{"formula": "amorphous Si0.66B0.34O0.579N0.834", "xc": "r²SCAN with HSE06's shift", "remark": "a learned potential made the glass", "computed Tauc gap [eV]": 4.75, "refractive index at 633 nm": 1.793}
{"formula": "amorphous Ga17Ge15Te68", "xc": "r²SCAN+rVV10", "remark": "a learned potential made the glass", "density [g/cm³]": 5.365, "Young's modulus [GPa]": 23.5, "mean coordination": 2.84, "mean bond length [Å]": 2.674, "formation energy [eV/atom]": -0.0874}
{"formula": "amorphous Zr70Si30 oxide", "xc": "r²SCAN with HSE06's shift", "remark": "a learned potential made the glass", "computed Tauc gap [eV]": 5.31, "refractive index at 633 nm": 1.976}
{"formula": "amorphous Ag25Ga25Se50", "xc": "r²SCAN with HSE06's shift", "remark": "a learned potential made the glass; this method failed a lab check: Tauc gap, between like materials", "computed Tauc gap [eV]": 1.69}
{"formula": "amorphous Si37B52H11 (mass density 2.140 g cm⁻³)", "xc": "r²SCAN+rVV10", "remark": "a learned potential made the glass", "Young's modulus [GPa]": 136, "mean coordination": 5.09, "mean bond length [Å]": 1.983, "formation energy [eV/atom]": 0.211, "pressure [GPa]": -1.9}
{"formula": "amorphous 62.1HfO2·19.3Y2O3·18.6Al2O3", "xc": "r²SCAN with HSE06's shift", "remark": "a learned potential made the glass", "computed Tauc gap [eV]": 5.62, "refractive index at 633 nm": 1.958}
{"formula": "amorphous Ge31Sb33Se36", "xc": "r²SCAN with HSE06's shift", "remark": "a learned potential made the glass; this method failed a lab check: Tauc gap, between like materials", "computed Tauc gap [eV]": 0.425}
{"formula": "amorphous Ge33As12Se55", "xc": "r²SCAN with HSE06's shift", "remark": "a learned potential made the glass", "refractive index at 1550 nm": 2.875}
{"formula": "amorphous 58.7Al2O3·23.8SrO·17.5ZrO2", "xc": "r²SCAN with HSE06's shift", "remark": "a learned potential made the glass", "computed Tauc gap [eV]": 5.75, "refractive index at 633 nm": 1.735}
{"formula": "amorphous 59.2SiO2·21.1Al2O3·19.7B2O3", "xc": "r²SCAN with HSE06's shift", "remark": "a learned potential made the glass", "computed Tauc gap [eV]": 7.05, "refractive index at 633 nm": 1.512}
{"formula": "amorphous 31.6In2O3·22.8Al2O3·21.1Ga2O3·24.6SnO2", "xc": "r²SCAN with HSE06's shift", "remark": "a learned potential made the glass", "refractive index at 633 nm": 1.942}
{"formula": "amorphous As8Te35Se57", "xc": "r²SCAN+rVV10", "remark": "a learned potential made the glass", "density [g/cm³]": 4.924, "Young's modulus [GPa]": 15.4, "mean coordination": 2.21, "mean bond length [Å]": 2.554, "formation energy [eV/atom]": 0.0806}
{"formula": "amorphous Hf82Al13Y5 oxynitride with 20% N", "xc": "r²SCAN with HSE06's shift", "remark": "a learned potential made the glass", "computed Tauc gap [eV]": 4.04, "refractive index at 633 nm": 2.196}
{"formula": "amorphous As30Sb38Se32", "xc": "r²SCAN with HSE06's shift", "remark": "a learned potential made the glass; this method failed a lab check: Tauc gap, between like materials", "computed Tauc gap [eV]": 0.670}
{"formula": "amorphous Hf0.79Y0.21O1.676N0.146", "xc": "r²SCAN+rVV10", "remark": "a learned potential made the glass", "density [g/cm³]": 8.701, "Young's modulus [GPa]": 154, "mean coordination of the cations": 6.34, "mean bond length [Å]": 2.154, "formation energy [eV/atom]": -3.59}
{"formula": "amorphous Hf59Ta22Al19 oxide", "xc": "r²SCAN with HSE06's shift", "remark": "a learned potential made the glass", "computed Tauc gap [eV]": 4.93, "refractive index at 633 nm": 2.053}
{"formula": "amorphous 10ZrO2·90TeO2", "xc": "r2SCAN", "remark": "a learned potential made the glass", "static dielectric constant": 23.5}
{"formula": "amorphous C54H46 (mass density 1.478 g cm⁻³)", "xc": "r²SCAN+rVV10", "remark": "a learned potential made the glass", "Young's modulus [GPa]": 48.1, "mean coordination": 3.30, "mean bond length [Å]": 1.450, "formation energy [eV/atom]": 0.0881, "pressure [GPa]": 1.5}
{"formula": "amorphous Si0.87Ca0.13O0.877N0.662", "xc": "r2SCAN", "remark": "a learned potential made the glass", "static dielectric constant": 6.91}
{"formula": "amorphous 28.6Ga2O3·49.6SnO2·21.8In2O3", "xc": "r²SCAN+rVV10", "remark": "a learned potential made the glass", "density [g/cm³]": 6.216, "Young's modulus [GPa]": 111, "mean coordination of the cations": 5.35, "mean bond length [Å]": 2.033, "formation energy [eV/atom]": -1.85}
{"formula": "amorphous 86.4SiO2·8.5La2O3·5.1Al2O3", "xc": "r2SCAN", "remark": "a learned potential made the glass", "formation energy [eV/atom]": -3.043}
{"formula": "amorphous As17Te45S38", "xc": "r²SCAN+rVV10", "remark": "a learned potential made the glass", "density [g/cm³]": 4.457, "Young's modulus [GPa]": 17.3, "mean coordination": 2.22, "formation energy [eV/atom]": 0.0590}
{"formula": "amorphous Sn65Ga29In6 oxide", "xc": "r²SCAN with HSE06's shift", "remark": "a learned potential made the glass", "refractive index at 633 nm": 2.054}
{"formula": "amorphous Ge27Se55.5Te17.5", "xc": "HSE06", "remark": "a learned potential made the glass", "computed gap without tail states [eV]": 1.94}
{"formula": "amorphous 58TiO2·13.6Ta2O5·23.7GeO2·4.7Nb2O5", "xc": "r2SCAN", "remark": "a learned potential made the glass", "static dielectric constant": 17.1}
{"formula": "amorphous 55.7Al2O3·18.3La2O3·26.1HfO2", "xc": "r2SCAN", "remark": "a learned potential made the glass", "static dielectric constant": 13.9}
{"formula": "amorphous Sn53Ge30In17 oxide", "xc": "r²SCAN+rVV10", "remark": "a learned potential made the glass", "density [g/cm³]": 6.027, "Young's modulus [GPa]": 111, "mean coordination of the cations": 5.50, "mean bond length [Å]": 2.020, "formation energy [eV/atom]": -1.73}
{"formula": "amorphous 39.9In2O3·35GeO2·25.2SnO2", "xc": "r²SCAN+rVV10", "remark": "a learned potential made the glass", "density [g/cm³]": 6.233, "Young's modulus [GPa]": 105, "mean coordination of the cations": 5.48, "mean bond length [Å]": 2.070, "formation energy [eV/atom]": -1.78}
{"formula": "amorphous 83TiO2·10.5La2O3·6.4Nb2O5", "xc": "r²SCAN with HSE06's shift", "remark": "a learned potential made the glass", "computed Tauc gap [eV]": 4.13, "refractive index at 633 nm": 2.319}
{"formula": "amorphous Zr68Hf17Si15 oxide", "xc": "r²SCAN with HSE06's shift", "remark": "a learned potential made the glass", "computed Tauc gap [eV]": 5.22, "refractive index at 633 nm": 2.058}
{"formula": "amorphous 47.7In2O3·48.5ZnO·3.8Ga2O3", "xc": "r²SCAN+rVV10", "remark": "a learned potential made the glass", "density [g/cm³]": 6.456, "Young's modulus [GPa]": 104, "mean coordination of the cations": 5.06, "mean bond length [Å]": 2.100, "formation energy [eV/atom]": -1.72}
{"formula": "amorphous Hf0.85Si0.15O1.405N0.396", "xc": "r²SCAN with HSE06's shift", "remark": "a learned potential made the glass", "computed Tauc gap [eV]": 3.99, "refractive index at 633 nm": 2.171}